PBEsol predicts that Li4AgF5 in C2/m, no. 12 (under biaxial strain of +0.75% in the (001) plane) has a largest Li–ligand distance in the first coordination shell of 2.090 Å and a lattice strain Δd/d0 of the (001) planes of -0.760 %. PET-OMat-S (machine-learned potential) gives PtCoSi2 in Pmc21 a K0 of 183 GPa. r2SCAN gives Pt2Si in I4/mmm (+2.4% biaxial strain in the (110) plane) (remark: without LO-TO splitting) a highest-frequency Γ mode without LO–TO splitting of 303 cm⁻¹. HSE06 gives SnOS in P213 a calculated electronic band gap of 0.62 eV. PBE+D3(BJ) gives WSSe in P-3m1 (-1% biaxial strain in the (0001) plane) (remark: doubtful: the gap is so narrow that the bands may be inverted) a hole effective mass mh* harmonically averaged over directions of 1.052 mₑ. PBEsol predicts that Pt3Al4 in C2/m, no. 12 has a ΔEf of -0.86 eV atom⁻¹. PBE+D3(BJ) gives ordered Hf0.5Zr0.5Se1.5S1.5 in Pm, no. 6 (remark: doubtful: the gap is so narrow that the bands may be inverted) a me* of 0.30 mₑ. SCAN predicts that Mo6AlSn in Pm-3, no. 200 has a DOS near EF (about ±0.2 eV) of 0.537 states/eV per atom. PBEsol predicts that ZrSi3O8 in C2 has a volume of 18.0 Å3/atom. Measurements on CdTe (cubic, F-43m) find a Debye temperature of 162 K (300 K). Measurements on CdTe (zincblende, F-43m) find a Poisson's ratio of 0.41, a longitudinal speed of sound of 3.4 km/s (300 K) and a transverse speed of sound of 1.7 km/s (300 K). PET-MAD-S 1.6 (machine-learned potential) gives wurtzite CdTe in P6_3mc, no. 186 a single-crystal elastic constant C44 of 11.02 GPa, a Poisson's ratio from the Hill-averaged bulk and shear moduli of 0.344, a vL (polycrystal) of 3.134 km s⁻¹, a polycrystalline shear wave velocity of 1.530 km s⁻¹ and an elastic-constant Debye temperature TD of 156.1 K. MACE-MPA-0 (machine-learned potential) gives Ga2PSb in P-4m2 a Voigt–Reuss–Hill shear modulus of 32.19 GPa, an E_Hill of 81.98 GPa, a single-crystal elastic constant C11 of 103.5 GPa, a single-crystal elastic constant C12 of 27.24 GPa, a single-crystal elastic constant C13 of 48.16 GPa and a single-crystal elastic constant C33 of 89.24 GPa. LAK predicts that ordered ZrSn0.5Si0.5O4 in Pmmm, no. 47 (remark: doubtful: it includes the strain energy of another functional's geometry) has a ΔEf of -2.90 eV atom⁻¹. PBEsol predicts that ordered In0.5Ga0.5As0.75Sb0.25 in Pm, no. 6 (under biaxial strain of +3% in the (001) plane) has a calculated electronic band gap of 0.00 eV. rev-vdW-DF2 predicts that AgBiNH in R3m, no. 160 has a volume of 15.9 Å3/atom. r2SCAN predicts that Ru2Co2PtSi10 in R3m, no. 160 has a D_calc of 6.261 g/cm3, a mean nearest-neighbour distance of 2.348 Å, a lattice parameter a of 3.813 Å, a lattice parameter c of 50.30 Å and an avg. NN distance at the Pt site (8 neighbors) of 2.493 Å. PBEsol predicts that vacancy-ordered double perovskite Cs2TeI6 (remark: without LO-TO splitting) has a highest-frequency Γ mode without LO–TO splitting of 164 cm⁻¹. AM05 predicts that ordered Ba0.5Ca0.5RuO3 in Imm2, no. 44 (at the lattice parameters of BaSrRu2O6) has a DOS near EF (about ±0.2 eV) of 0.580 states/eV per atom, a degree of spin polarisation around EF of -13.43 % and a largest atomic spin magnetic moment of 1.149 Bohr magnetons. MACE-MPA-0 (machine-learned potential) predicts that a two-dimensional structure of SnO2 has an average in-plane Young's modulus of the sheet of 109.7 N/m. PBE predicts that AuScHg2 in Fm-3m, no. 225 has a DOS near EF (about ±0.2 eV) of 0.435 states/eV per atom, a mean magnitude of the group velocity on the Fermi surface of 7.050 10⁵ m/s, a Voigt–Reuss–Hill shear modulus of 15.08 GPa, an E_Hill of 42.78 GPa, a single-crystal elastic constant C11 of 88.42 GPa and a single-crystal elastic constant C12 of 86.57 GPa. GW (G0W0@PBE) gives GeSi5 in Pmma, no. 51 a calculated lowest direct bandgap of 1.160 eV. PBE gives Ti3Co3Ge2Si in P-6 a ΔEf of -0.61 eV atom⁻¹. MACE-MPA-0 (machine-learned potential) predicts that ordered Hg0.25Zn0.75S0.75Te0.25 in Cm, no. 8 (under uniaxial strain of -1.5% in the [001] direction) has a strain-induced change in total energy of 0.830 meV/atom and a uniaxial normal stress (compression negative) of -0.745 GPa. r²SCAN+D3(BJ) predicts that VOCl3 in P42/mnm (at 1.5 GPa) has a calculated lowest direct bandgap of 1.351 eV. PET-OMat-S (machine-learned potential) predicts that MnSeTe in P2_1/c, no. 14 (under uniaxial strain of -2.4% in the [001] direction) has a strain-induced change in total energy of 6.102 meV/atom and a uniaxial normal stress (compression negative) of -4.293 GPa.